Simulation summary

[r2SCAN, harmonic] NaBO2 in R-3c, element: Na: root-mean-square displacement of Na along one axis at 298 K by r2SCAN = 0.124 Å